Computed values

r2SCAN+rVV10 run on t-Hf0.5Zr0.5O2 (112) slab in vacuum (P42/nmc, 8 cation layers), 3.6 x 3.6 x 5.2 Å reference cell for hkl, interleaved Hf and Zr planes, top and bottom surfaces each with 3 HF adsorbed per 37 Å² cell (remark: not checked against measurements; it may have no barrier to the lower form; rough, as the bare film leaves this phase; only metastable) finished: ΔE per adsorbed HF with respect to the clean film (negative when adsorption is favored) = -2.057 eV